formula & space group & system & method & remark & lowest zone-center optical phonon frequency (negative if imaginary) [cm⁻¹] \\
\hline
Cu2InGaSe2Te2 & C2 & +3% biaxial strain in the (001) plane, other dimensions held & PET-OMAD-S (machine-learned potential) & - & 55.42 \\
Pb2FeO2F2 & I4/mmm, #139 & - & PBEsol & - & 52.70 \\
nitrosyl fluoride (NOF) & P212121, #19 & at 1.5 GPa & r²SCAN+D3(BJ) & doubtful: it relaxed to a cell whose proportions differ from the given one's by over 8% & 62.49 \\
La2NiTe & R-3m, #166 & - & PBEsol & - & 64.66 \\
Mg3Ca & Pm-3m & - & HSE06 & - & 136.0 \\
Ba2CdIn & Fm-3m & - & PET-OMAD-S (machine-learned potential) & - & 44.46 \\
SnGe5S2Te4 & Cm, #8 & -2% uniaxial strain along [100] & PET-MAD-S 1.6 (machine-learned potential) & doubtful: the cells may differ in a second way, such as a distortion that only some of them made, so their differences needn't come from the stated change & 27.00 \\
trimanganese silicide (Mn3Si) & Pm-3m, #221 & on the lattice of Mn3Ge & PBEsol & - & 217.5 \\